At the PBEsol level, a (10-10) slab of HfTiN2 (No. 164) (film 5.3 angstroms in thickness) shows a density of states within about 0.2 eV of the Fermi level of 0.300 states/eV per atom.